## low-cristobalite SiO2(101) (single-silanol coverage: 4.9 nm⁻²), band of the antisymmetric Si-O stretch of O bonded to two Si (one mode per cell) at the reacting site after the step O-H* + SiMe3(NC4H8) → O-SiMe2(NC4H8)* + CH4, 1.6 nm² surface cell
rev-vdW-DF2 results
remark: the product may have lower forms
mean length of the stretching bonds: 1.633 Å

## amorphous indium gallium zinc oxide with an atomic ratio of In:Ga:Zn = 5:1:6, Zn atom (bonded to 4 O and 1 H; to 4 O without the defect; 1.72 Å from the defect) at interstitial H (charge -1; as H on metal; nearest metals Zn at 1.6 Å, Zn at 1.7 Å, In at 3.1 Å, In at 3.4 Å and Zn at 3.4 Å)
LAK on r²SCAN geometries results
remark: such values missed their lab check; a learned potential made the glass; usually not the lowest form at this charge; includes a lasting rearrangement of the glass
quadrupole coupling C_Q of ⁶⁷Zn: -13.4 MHz

## decomposition of adsorbed CH3CH2CH2CH2 to adsorbed CH3CH2CH2CH and adsorbed H on silicon-terminated TiSi(210) (indexed with b < c < a)
harmonic transition-state theory on rev-vdW-DF2 results
remark: this method missed its lab check on barriers; the barrier may be too low, as DFT didn't follow the whole path
log10 of the forward rate constant in s⁻¹ (200 °C): 6.7
log10 of the forward rate constant in s⁻¹ (300 °C): 7.7
log10 of the forward rate constant in s⁻¹ (400 °C): 8.5
log10 of the backward rate constant in s⁻¹ (300 °C, per site at unit coverages): 4.8

## AlH3(N(CH3)3)* → AlH3* + N(CH3)3* on Ir(111) precovered with 6.8 Cl per nm², supercell area of 1.03 nm²
harmonic transition-state theory on rev-vdW-DF2 results
remark: this method missed its lab check on clean surfaces' barriers; only an estimate, as no saddle converged; may be too fast, as any rise to the separated fragments isn't counted
log10 of the reaction probability per collision from the gas (300 °C, if the layer doesn't block it): 0.0